First-principles data

rhombohedral ZnInGaO4 [R3m, no. 160], substitutional lead on the gallium site (Pb_{Ga}), modeled as ordered, charge state q = +1
functional: r2SCAN
distance from Pb to O (the 4 nearest O): 2.09 Å
stretching force constant between Pb and O (the 4 nearest O): 11.5 eV/Å²
distance from Pb to O (the 5th nearest O): 2.10 Å
stretching force constant between Pb and O (the 5th nearest O): 11.3 eV/Å²

bixbyite In2O3 exposing an adsorbate-free (111) plane, Cl atom (bonded to 2 In of the surface) of reacted SiHCl3 (split into Cl2HSi (on O) and Cl (on In)), at a coverage of 0.56/nm²
functional: PBEsol ΔSCF on r²SCAN+rVV10 geometries
remark: not checked against measurements; other products may be lower
core-level Cl 2p3/2 binding-energy shift (relative to Cl bonded to Si in gaseous SiHCl3): -3.19 eV

aminated monoclinic HfO2(001), with 3.8 bridging NH2 and 3.8 bridging OH per nm², surface Hf atom (bonded to 6 O, and to F of the adsorbate; 1.6 Å below the adsorbate-free surface's top heavy atom) beside reacted F2 (split into F (on N) and F (on Hf)), coverage 0.95 per nm²
functional: r²SCAN ΔSCF on r²SCAN+rVV10 geometries
remark: its lab check passed, but had no case like this; the surface is metastable, as it has a lower form; its calibration, in a metal, may not carry over; other products may be lower; less sure for a transition metal in a compound
core-level Hf 4f7/2 binding energy (from the vacuum level of the adsorbate-free surface, calibrated to one measured line): 21.02 eV

shorted MIM capacitor with a wurtzite Al0.67Sc0.33N(0001) dielectric and Mo(110) electrodes, 8 cation planes thick, ordered alloy with zigzag chains of the rarer cation, bcc Mo strained to fit the film, abrupt single-domain model, with Nb in place of the metal of the electrode's first plane at its top interface
functional: RPBE on r²SCAN+rVV10 geometries
remark: not checked against measurements
difference between the polarities in the two interfaces' mean electron barrier (polarized up minus down): 0.12 eV
energy difference between the polarities (polarized up minus down): 0.37 J/m²

a Ga vacancy near the interface of Al2O3 on Ga-terminated GaAs(001), 0.1 Å into the GaAs from interface 1, the upper cation-terminated (001) face of GaAs against Al2O3, at a site bonded to 2 As + 3 O
functional: HSE06
remark: one site in one model
net spin moment (charge state -3): 0.00 μB
shortest distance across the vacancy, O-O (charge state -3): 2.97 Å

Ta3N5 in the amorphous state, reaction Ta-N + CH3OH → Ta-OCH3 + H-N of one molecule with one Ta-N bond, mean value for 3 representative bonds
functional: r²SCAN on r²SCAN+rVV10 geometries
remark: the same calculation in r2SCAN+rVV10 missed its lab check on reaction energies; a learned potential made the glass; the search is unsure in glasses with a metal; many such bonds gave no path; at some sites the attacked bond doesn't fully break
reaction energy (from the free gas and the empty glass, negative if favourable): 3.06 eV

amorphous Ga-Zn oxide (Ga:Zn = 2:1), O atom (bonded to 2 Ga and 1 Zn; 2.69 Å from the defect) at an O vacancy with one H 4.1 Å away (charge -1; as H on metal; the missing O was bonded to 2 Ga and 1 Zn; the metals nearest to the vacant site are Zn at 1.3 Å, Ga at 1.4 Å, Ga at 2.5 Å, Ga at 3.3 Å and Ga at 3.7 Å)
functional: r2SCAN
remark: not checked against measurements; a learned potential made the glass; metals trap two of the electrons; includes a lasting rearrangement of the glass; without the cell's charged background, about 0.2 eV higher per unit of positive charge; with the core hole its sign may differ
initial-state O 1s binding-energy shift (relative to its element's mean in the defect-free film): -0.34 eV
initial-state O 1s binding-energy shift (relative to the same atom without the defect): 0.29 eV

a-In-Ga-O (cation ratio In:Ga = 1:2), O atom (bonded to 2 In and 2 Ga at 1.83 to 2.33 Å), defect-free, melt-quenched sample 3
functional: LAK on r²SCAN geometries
remark: such values missed their lab check; a learned potential made the glass
quadrupole coupling C_Q of ¹⁷O: -2.15 MHz

tetragonal HfSiO4 [I4_1/amd, no. 141], silicon–titanium complex (Si_{Hf}–Ti_{Hf}), spin-1/2 center with charge -1, near-Cs symmetry
functional: r²SCAN on HSE06 geometries
net spin on all the Hf atoms: 0.01 electrons
net spin on all the O atoms: 0.07 electrons
net spin on all the Si atoms: 0.01 electrons
net spin on all the Ti atoms: 0.92 electrons

clean aluminum (111) surface, ordered monolayer of the carboxylic acid C19H38O2 (R-COOH → RCOO* + ½ H2, R = octadecyl), areal density 3.63 nm⁻², 1-molecule supercell
functional: BEEF-vdW on rev-vdW-DF2 geometries
remark: not checked against measurements
work function of the uncoated surface: 4.29 eV

bare 4H-SiC(11-20), C atom (in C2H5O; bonded to 2 H, O and C) of reacted EtOH (split into C2H5O (on Si) and H (on C)), coverage 0.93 per nm²
functional: PBEsol ΔSCF on r²SCAN+rVV10 geometries
remark: not checked against measurements; other products may be lower
core-level C 1s binding-energy shift (relative to C bonded to 2 H, O and C in gaseous EtOH): -1.26 eV

hexagonal BN, beryllium–vacancy complex (Be_{B}–Va_{N}), at the measured lattice, charge -1, spin 1/2, about C2v symmetry, nucleus: B with 3 N at 1.40 to 1.46 Å, 2.59 Å from the atom with the most spin, mean of 2 alike
functional: PBEsol on HSE06 geometries
isotropic ¹¹B hyperfine coupling a: 1.49 MHz
axial ¹¹B hyperfine coupling b (A∥ = a + 2b): 1.55 MHz
quadrupole coupling eQVzz/h of ¹¹B: 3.40 MHz
net spin on the atom (in its Voronoi cell): 0.023 electrons